Zn2Pd5La5 (space group No. 12) by r2SCAN → width of hyperbolic range 0.00 eV, mean interband ε2 from 800 to 2500 nm 40
Mo3Fe2AgO12 (space group No. 2) by r2SCAN+U shifted to the HSE06 gap → calculated onset above band gap 0.04 eV, onset of direct absorption at 10 per μm 3.99 eV, direct absorption at 589 nm 0.53 per μm, efficiency of an ideal solar cell 0.5 μm thick by direct absorption 15.6 %
Pb3O4 (space group P42/mbc) by r2SCAN → mean Bader charge (Pb) 1.57 e, mean Bader charge (O) -1.18 e
C4H6N2OS (space group No. 19) by r2SCAN+rVV10 → electrons per atom (filled shells, C 2p) 2.9, band centre from the valence band top (filled shells, C 2p) -5.00 eV, electrons per atom (filled shells, H 1s) 0.6, band centre from the valence band top (filled shells, H 1s) -6.41 eV, electrons per atom (filled shells, O 2p) 4.8, band centre from the valence band top (filled shells, O 2p) -2.79 eV
Al4La2O9 (space group No. 55) by r2SCAN → electron effective mass 4.70 electron masses
Mn4SiO7 (space group P63) by r2SCAN+U → shear modulus 55.1 GPa, Young's modulus 145 GPa, Poisson ratio 0.31, density 4.39 g/cm³, hydrostatic bulk modulus 127 GPa, universal anisotropy index 0.36; vs measured: Mn4SiO7 (welinite): density = 4.47 g/cm³
BiHf4SbP2 (space group No. 187) by r2SCAN → mean interband ε2 from 800 to 2500 nm 35
InHfSc (space group No. 107) by r2SCAN → electrons per atom (filled shells, In 5p) 2.4, band centre from the Fermi level (filled shells, In 5p) -2.79 eV
Bi2La6As3Te (space group No. 12) by r2SCAN+rVV10 → electrons per atom (filled shells, La 5d) 2.0, electrons per atom (filled shells, La 4f) 0.2, band centre from the Fermi level (filled shells, La 4f) -1.86 eV, electrons per atom (filled shells, Bi 6s) 1.6, band centre from the Fermi level (filled shells, Bi 6s) -10.47 eV, electrons per atom (filled shells, Bi 6p) 3.7
NbTiCa2O6 (space group No. 11) by r2SCAN+U shifted to the HSE06 gap → refractive index at 589 nm (at 25° from a) 2.26, refractive index at 589 nm (along b) 1.99, refractive index at 589 nm (at 26° from c) 2.96
VRb2I4Br2 (space group No. 12) by r2SCAN+U+rVV10 → nearest neighbours (V–Br) 2.39 Å, nearest neighbours (V–I) 2.79 Å, nearest neighbours (Rb–Br) 3.63 Å
Na2GaAlSe4 (space group I-4) by r2SCAN+rVV10 → electron effective mass 0.26 electron masses